DFT results

Within r2SCAN, Y2Sc2Ga2O in I4/mmm is found to have a states at the Fermi level of 0.21 per eV per atom.

Within r2SCAN, PdZr2S4 in Cm is found to have a shear modulus of 27.1 GPa, a Young's modulus of 71.3 GPa, a Poisson ratio of 0.32, a density of 4.66 g/cm³, a hydrostatic bulk modulus of 62.6 GPa and a universal anisotropy index of 2.7.